DFT results

Within r²SCAN, a Vac_{Al}[0] center (site 1 of 3) in InGa₃Al₄As₈ (No. 5) (32-atom cell, from the pure elements) is found to have an E_form of 4.09 eV.
A Nᵢ[0] center in ScGe₃ (No. 63) (32-atom cell, Sc-rich) was studied in r2SCAN+D3(BJ) (remark: doubtful: it includes the strain energy of another functional's geometry), where its E_form equals 0.47 eV.
Within SevenNet-l3i5 (machine-learned potential), a Fᵢ[0] center in Cd₂ZnS₂Se (No. 156) (24-atom cell, from the pure elements) is found to have an E_form of -2.21 eV.
An Al_{P}[0] center in Al₆PAsSb₄ (No. 1) (48-atom cell, from the pure elements) was studied in r²SCAN (remark: doubtful), where its E_form equals 3.43 eV.
A Va_{Se}[0] center in a sheet of VSe₂H (48-atom cell, from the pure elements) was studied in HSE06 (remark: doubtful: it includes the strain energy of another functional's geometry), where its E_form equals 1.82 eV.
A Seᵢ[0] center in Y₆CSe₅ (No. 12) (36-atom cell, from the pure elements) was studied in r²SCAN, where its E_form equals 1.12 eV.
A Vac_{Mg}[0] center (site 2 of 3) in Mg₃Cd₃S₂Se₄ (No. 8) (36-atom cell, from the pure elements) was studied in MACE-MPA-0 (machine-learned potential), where its E_form equals 3.59 eV.
Within HSE06, a neutral W-on-Ge antisite (next to 4 Mo, 5 Si and 1 W) in W2MoGe2Si4 (I4mm) (36-atom cell, from the pure elements) (remark: doubtful: it includes the strain energy of another functional's geometry) is found to have an E_form of 3.30 eV.
Within PBEsol, a neutral Sc vacancy (site 4 of 6) in Sc6InAlN8 (Cm) (32-atom cell, from the pure elements) is found to have an E_form of 9.30 eV.
A neutral Zn vacancy (site 1 of 3) in La2AgZn4Ge3 (P-4m2) (30-atom cell, from the pure elements) was studied in PET-MAD-S 1.6 (machine-learned potential), where its E_form equals 0.46 eV.
Within SCAN, an Oᵢ[0] center in Hf₃Zr₃CN₅ (No. 25) (24-atom cell, from the pure elements) (remark: doubtful: it includes the strain energy of another functional's geometry) is found to have an E_form of -0.59 eV.
An Arᵢ[0] center in Sc₂FeAl₄Si₂ (No. 139) (36-atom cell, from the pure elements) was studied in MACE-MPA-0 (machine-learned potential), where its E_form equals -0.27 eV.